Calculated properties

[r2SCAN+rVV10 with HSE06 band edges] TaAg₃S₄ in No. 215, point defect Cl(S), in the growth regime where the defect forms most readily: formation energy with Fermi level at valence band top (charge +1) = 0.42 eV, formation energy with Fermi level at valence band top (charge 0) = 2.07 eV, formation energy with Fermi level at valence band top (charge -1) = 3.45 eV
[r2SCAN with HSE06 band edges] Ba3ZnPtO6 in R-3c, Li on Zn's site, in the growth that favours it most: formation energy with Fermi level in mid gap = -1.13 eV
[r2SCAN with HSE06 band edges] wolframite-type MgWO4 in P2/c, Nb on W's site: unpaired electrons (charge +3) = 0.00, unpaired electrons (charge +1) = 0.00, unpaired electrons (charge 0) = 1, unpaired electrons (charge -1) = 0.00
[r²SCAN] AlCoY₃S₇ (112̄0) surface in No. 173, Y termination above YS: outer atoms move out from slab middle (Y) = -0.45 Å
[HSE] monoclinic ZrO2 in P21/c, La on Zr's site next to Si on Zr's site: net spin moment (charge 0) = 1 μB, net spin moment (charge -1) = 0 μB
[HSE] Mn₂As₂O₇ (0 1 0) surface in No. 12, Mn termination above 2 O, from the bulk band edges: electron affinity = 3.41 eV
[HSE] InScS₂ in No. 166, point defect F(S): transition level above valence band (+1/0) = 0.83 eV, transition level below conduction band (+1/0) = 0.00 eV
[r2SCAN with HSE06 band edges] ZnLa₂BaS₅ in No. 140, point defect Al(Zn), in the growth regime where the defect forms most readily: formation energy with Fermi level in mid gap = -0.79 eV